tetragonal Al4TaW (space group P4/mmm, #123)
functional: GGA-PBEsol
density of states within about 0.2 eV of the Fermi energy: 0.801 states/eV per atom
free-carrier plasma energy averaged over all directions: 4.725 eV
bare in-plane plasma frequency ωp,ab: 5.209 eV
Drude plasma frequency for light polarized along c: 3.567 eV
bulk resistivity × MFP, directional mean: 9.671 10⁻¹⁶ Ω m²
product of resistivity and electron mean free path in the ab plane: 8.134 10⁻¹⁶ Ω m²

tetragonal C3Nb2Si2 (space group I4/mmm, #139)
functional: r²SCAN
density of states within about 0.2 eV of the Fermi energy: 0.471 states/eV per atom
G_VRH: 96.62 GPa
E_VRH: 251.0 GPa
elastic constant C11: 327.1 GPa
elastic constant C12: 185.2 GPa
elastic constant C13: 109.0 GPa

tetragonal GeHf2 (space group I4/mcm, #140), under biaxial strain of +2.4% in the (001) plane, other dimensions fixed
functional: BLYP
remark: doubtful: the k-mesh, or the interpolation on it, may be too coarse
density of states within about 0.2 eV of the Fermi energy: 0.397 states/eV per atom

fluorite-type Ga2Pt
functional: GGA-PBEsol
density of states within about 0.2 eV of the Fermi energy: 0.378 states/eV per atom
average band velocity magnitude at EF: 10.62 10⁵ m/s
free-carrier plasma energy averaged over all directions: 8.247 eV
bulk resistivity × MFP, directional mean: 8.103 10⁻¹⁶ Ω m²

PtAl2 (space group Fm-3m), on the lattice of PtSn2
functional: GGA-PBEsol
density of states within about 0.2 eV of the Fermi energy: 0.466 states/eV per atom
average band velocity magnitude at EF: 9.111 10⁵ m/s

B2 AuZn
functional: PBE+SOC
density of states within about 0.2 eV of the Fermi energy: 0.228 states/eV per atom
average band velocity magnitude at EF: 14.59 10⁵ m/s

Heusler Cu2InTi (space group Fm-3m, #225)
functional: GGA-PBEsol
density of states within about 0.2 eV of the Fermi energy: 0.474 states/eV per atom
average band velocity magnitude at EF: 4.531 10⁵ m/s
G_VRH: 52.10 GPa
E_VRH: 138.5 GPa
elastic constant C11: 164.8 GPa
elastic constant C12: 120.6 GPa

sudburyite (PdSb) (space group P63/mmc), +2% biaxial strain in the (0001) plane
functional: LDA
density of states within about 0.2 eV of the Fermi energy: 0.496 states/eV per atom
average band velocity magnitude at EF: 7.576 10⁵ m/s
strain energy per atom: 8.332 meV per atom
half-trace of the in-plane stress tensor (compression negative): 3.084 GPa

trigonal CHfNNb (space group P3m1, #156)
functional: WC
density of states within about 0.2 eV of the Fermi energy: 0.173 states/eV per atom
average band velocity magnitude at EF: 4.791 10⁵ m/s

B2 RuTi, external pressure of 4.5 GPa
functional: GGA-PBE
density of states within about 0.2 eV of the Fermi energy: 0.258 states/eV per atom
average band velocity magnitude at EF: 7.209 10⁵ m/s
free-carrier plasma energy averaged over all directions: 4.901 eV
bulk resistivity × MFP, directional mean: 14.66 10⁻¹⁶ Ω m²

D022 vanadium trialuminide
functional: TPSS
density of states within about 0.2 eV of the Fermi energy: 0.183 states/eV per atom
average band velocity magnitude at EF: 2.158 10⁵ m/s

trigonal Al2CNNb4 (space group P-3m1, #164)
functional: r²SCAN
density of states within about 0.2 eV of the Fermi energy: 0.309 states/eV per atom
G_VRH: 118.3 GPa
E_VRH: 295.7 GPa
elastic constant C11: 330.4 GPa
elastic constant C12: 127.8 GPa
elastic constant C13: 130.3 GPa

IrRhAl2 (space group P3m1)
functional: r²SCAN
density of states within about 0.2 eV of the Fermi energy: 0.612 states/eV per atom
average band velocity magnitude at EF: 5.153 10⁵ m/s
G_VRH: 70.14 GPa
E_VRH: 185.8 GPa
elastic constant C11: 308.0 GPa
elastic constant C12: 107.6 GPa

Hf (space group P6/mmm)
functional: LDA
density of states within about 0.2 eV of the Fermi energy: 0.846 states/eV per atom
average band velocity magnitude at EF: 3.662 10⁵ m/s

trigonal Mo2W (space group P-3m1, #164)
functional: r²SCAN
density of states within about 0.2 eV of the Fermi energy: 0.501 states/eV per atom
average band velocity magnitude at EF: 7.976 10⁵ m/s
free-carrier plasma energy averaged over all directions: 7.895 eV
bare in-plane plasma frequency ωp,ab: 7.805 eV
Drude plasma frequency for light polarized along c: 8.071 eV
bulk resistivity × MFP, directional mean: 7.366 10⁻¹⁶ Ω m²

L11 PtCu (space group R-3m), at 10 GPa
functional: GGA-PBE
remark: doubtful
density of states within about 0.2 eV of the Fermi energy: 0.395 states/eV per atom
Drude plasma frequency for light polarized along c: 5.146 eV

tetragonal PtRhRu2 (space group P4mm, #99)
functional: r²SCAN
density of states within about 0.2 eV of the Fermi energy: 1.060 states/eV per atom
average band velocity magnitude at EF: 5.011 10⁵ m/s
G_VRH: 171.0 GPa
E_VRH: 431.8 GPa
elastic constant C11: 595.8 GPa
elastic constant C12: 113.7 GPa

tetragonal Al3CoCuPt (space group P4mm, #99)
functional: GGA-PBEsol
density of states within about 0.2 eV of the Fermi energy: 0.332 states/eV per atom
spin polarisation near the Fermi level: 5.11 %
maximum site-projected spin moment: 0.527 μ_B

tetragonal CuMo (space group P4/mmm, #123)
functional: GGA-PBEsol
density of states within about 0.2 eV of the Fermi energy: 0.686 states/eV per atom
average band velocity magnitude at EF: 5.766 10⁵ m/s
free-carrier plasma energy averaged over all directions: 7.623 eV
bare in-plane plasma frequency ωp,ab: 8.735 eV
Drude plasma frequency for light polarized along c: 4.660 eV
bulk resistivity × MFP, directional mean: 5.954 10⁻¹⁶ Ω m²

cubic AlLi2Pd (space group F-43m, #216)
functional: rev-vdW-DF2
density of states within about 0.2 eV of the Fermi energy: 0.370 states/eV per atom
average band velocity magnitude at EF: 8.467 10⁵ m/s

L12 trinickel silicide
functional: LDA
remark: doubtful: the average over energy may be far from the value at the Fermi level itself, and can even change the other way
density of states within about 0.2 eV of the Fermi energy: 0.523 states/eV per atom

tetragonal CoRuSi2 (space group P4/mmm, #123)
functional: SCAN
density of states within about 0.2 eV of the Fermi energy: 0.403 states/eV per atom
average band velocity magnitude at EF: 4.193 10⁵ m/s

NbSiAs (space group P4/nmm), -1.2% biaxial strain in the (001) plane
functional: GGA-PBE
density of states within about 0.2 eV of the Fermi energy: 0.203 states/eV per atom
strain energy per atom: 5.283 meV per atom
half-trace of the in-plane stress tensor (compression negative): -4.245 GPa

tetragonal MoW7 (space group P-4m2, #115)
functional: LDA
density of states within about 0.2 eV of the Fermi energy: 0.336 states/eV per atom